[r2SCAN+SOC] orthorhombic Au2Ag (space group Pnma, No. 62), neutral Au antisite on the Ag site (Au_Ag), cell size N_atoms = 24: average DOS within approximately ±0.4 eV of the Fermi level = 0.261 states/eV per atom
[HSE06] Ba2Ir2S3O (space group Pm): average DOS within approximately ±0.4 eV of the Fermi level = 0.318 states/eV per atom
[r2SCAN+D3(BJ)] hexagonal CaCuAs (space group P-6m2, No. 187): average DOS within approximately ±0.4 eV of the Fermi level = 0.206 states/eV per atom
[r2SCAN] hexagonal Ti2SnN (space group P63/mmc, No. 194): average DOS within approximately ±0.4 eV of the Fermi level = 0.631 states/eV per atom
[vdW-DF-cx] rhombohedral PdTe (space group R-3m, No. 166): average DOS within approximately ±0.4 eV of the Fermi level = 0.517 states/eV per atom
[LDA (VWN)] hexagonal ScNi6Si6 (space group P6/mmm, No. 191), Pt-for-Ni substitution (Pt_Ni), Pt doping level: 16.7%: average DOS within approximately ±0.4 eV of the Fermi level = 0.464 states/eV per atom
[LAK] tetragonal AgAl6 (space group I4/mmm, No. 139), neutral Al monovacancy (V_Al) (site 3 of 3), cell size N_atoms = 35: average DOS within approximately ±0.4 eV of the Fermi level = 0.319 states/eV per atom
[HSE06] trigonal SnGe14C (space group P3m1, No. 156), neutral C monovacancy (V_C), cell size N_atoms = 64: average DOS within approximately ±0.4 eV of the Fermi level = 0.095 states/eV per atom
[rMGGAC] hexagonal TaIrAl (space group P-62m, No. 189), neutral Ta antisite on the Al site (Ta_Al), cell size N_atoms = 27: average DOS within approximately ±0.4 eV of the Fermi level = 0.452 states/eV per atom
[optB86b-vdW] rhombohedral RhBiS2 (space group R-3m, No. 166), Mn-for-Rh substitution (Mn_Rh), Mn doping level: 25%: average DOS within approximately ±0.4 eV of the Fermi level = 0.339 states/eV per atom, spin polarization near E_F = 5.91 %, largest atomic spin magnetic moment = 3.382 μ_B
[HSE06] monoclinic In2Al4N3P3 (space group Cm, No. 8): average DOS within approximately ±0.4 eV of the Fermi level = 0.060 states/eV per atom
[BEEF-vdW] tetragonal MnIr2Co (space group P4/mmm, No. 123) (remark: doubtful): average DOS within approximately ±0.4 eV of the Fermi level = 1.239 states/eV per atom, spin polarization near E_F = 46.25 %, largest atomic spin magnetic moment = 2.834 μ_B